Simulation summary

Compound; Space group; System; Theory; Remark; Result
wurtzite ZnO; P63mc; S_O defect, charge 0, C3v symmetry, local vibrational mode: the highest of 2, 2-fold degenerate, in a phonon gap; DFT-r2SCAN; its lab check passed, but had no case like this; isotope shift of the harmonic wavenumber (³⁴S in place of ³²S at the defect's S) -7.5 cm-1
diffusion of the pair of substitutional Cr and a vacancy on Ni sites in bulk CsCl-type NiAl; -; -; RPBE; not checked against measurements; migration barrier 2.48 eV
a-AlN; -; reaction Al-N + CH3OH → Al-OCH3 + H-N of one molecule with one Al-N bond, after reaction at a single typical 1.87 Å bond, target Al originally 4-fold coordinated by N, leaving N 3-fold by Al at 110° and 114° to the bond; r2SCAN+rVV10; "a learned potential made the glass; other bonds change too; the molecule splits at another bond first; the attacked bond doesn't fully break"; "distance from the attacked Al to the leaving N 1.94 Å; distance from the attacked Al to the molecule's O 1.88 Å; distance from the molecule's O to the transferred H 1.97 Å; distance from the leaving N to the transferred H 1.03 Å"
amorphous Al2SiO5; -; reaction Al-O + H2 → Al-H + H-O of one molecule with one Al-O bond, lowest found in a search over such bonds; rev-vdW-DF2 on r2SCAN+rVV10 geometries; "barely checked against measurements; a learned potential made the glass; probably about 0.2 eV too low, to judge by coupled cluster on molecules; the search is unsure in glasses with a metal"; transition-state energy (relative to the free gas and the empty glass) 0.79 eV
CoAl; Pm-3m; under a constant hydrostatic pressure of 4 GPa, in tension along [100], other stresses relaxed, stress and strain counted from the hydrostatic state; DFT-PBEsol; past the first instability in r2SCAN; "true tensile stress (at 57.5% tensile strain) 49.8 GPa; true tensile stress (at 60% tensile strain) 50.2 GPa; true tensile stress (at 62.5% tensile strain) 50.3 GPa; true tensile stress (at 65% tensile strain) 50.2 GPa; true tensile stress (at 67.5% tensile strain) 49.8 GPa; true tensile stress (at 70% tensile strain) 49.1 GPa"
intermediate of the gas-phase protolysis PtH(CH3)(cod) + H2 → PtH2(cod) + CH4; -; "singlet, whose only reacting bonds are the old Pt-C and the new Pt-H; cod: 1,5-cyclooctadiene"; ωB97M-V//ωB97X-D3(BJ); not checked against measurements; enthalpy at 298 K relative to the separated reactants 31.2 kJ/mol
interstitial O near the interface of amorphous HfO2 on amorphous InGa3Zn2O8; -; 3.1 Å into the amorphous HfO2 from interface 1, bonded to 1 Hf + 2 O at charge +2, bonded to 4 Hf at charge -2, Fermi level at the VBM of amorphous InGa3Zn2O8, against O2 molecules; DFT-HSE06; "one site in one model; the defect moves or rebonds away from this site; not checked against measurements"; "formation energy (charge +1) -1.02 eV; formation energy (charge 0) 0.78 eV"
Cu2O(111) slab with 2.4 HBr per nm² adsorbed on its originally bare surface; -; removal of one surface atom as H2O(g), cell area 1.24 nm²; HSE06//r2SCAN+rVV10; "not checked against measurements; a rebuilt layer, which a real surface needn't reach; an upper bound"; removal energy (at the easiest site found, with any ligands taken from the surface) 1.07 eV